Computed values

4H-CSi in P6_3mc, substitutional Mo on the C site, polytype 4H, h site, charge q = +2, relaxed off-site into a configuration resembling Mo_i–V_C, free-carrier scattering omitted, directional average
functional: r2SCAN + T-matrix and Boltzmann transport
remark: this method missed its lab check on dopants that give free carriers; the defect's scattering is probably a little low
lattice thermal conductivity at 300 K (1e17 defects/cm³): 426 W/(m K)
lattice thermal conductivity at 300 K (1e18 defects/cm³): 401 W/(m K)
lattice thermal conductivity at 300 K (1e19 defects/cm³): 284 W/(m K)
lattice thermal conductivity at 300 K (1e20 defects/cm³): 121 W/(m K)

AlN, substitutional Ba on the Al site, defect charge -1, conc. 1E20 cm-3, w/o free-carrier scattering, directional avg.
functional: PBEsol (partly with r2SCAN force constants) + T-matrix and Boltzmann transport
remark: the same calculation in r2SCAN missed its lab check on dopants that give free carriers; the defect's scattering is probably a little low; from a small supercell, whose images affect the defect strongly
lattice thermal conductivity at 300 K (with only the defect's force-constant change): 119 W/(m K)

ZnInGaO4 in R3m, Mg on Ga's site, ordered model, charge -1, no free-carrier scattering, 1e20 defects/cm³
functional: PBEsol (partly with r2SCAN force constants) + T-matrix and Boltzmann transport
remark: the same calculation in r2SCAN missed its lab check on dopants that give free carriers; the defect's scattering is probably a little low; the real, disordered material conducts heat much less well
lattice thermal conductivity at 300 K (perpendicular to c): 24.4 W/(m K)
lattice thermal conductivity at 300 K (along c): 18.1 W/(m K)

diamond (C), B at an interstitial site, net charge +1 per defect, number density 1 x 10^20/cm^3, scattering by free charge carriers excluded
functional: r2SCAN + T-matrix and Boltzmann transport
remark: this method missed its lab check on dopants that give free carriers
lattice thermal conductivity at 300 K (with only the defect's force-constant change, as if it had no mass): 591 W/(m K)

monoclinic Ga2O3, substitutional Co on the Ga site, octahedral Ga position, charge q = 0, defect density 1e20 cm⁻³, cell setting with b < c < a
functional: PBEsol (partly with r2SCAN force constants) + T-matrix and Boltzmann transport
remark: the same calculation in r2SCAN missed its lab check
lattice thermal conductivity at 300 K (along a): 12.3 W/(m K)
lattice thermal conductivity at 300 K (along b): 20.4 W/(m K)
lattice thermal conductivity at 300 K (perpendicular to a and b): 16.1 W/(m K)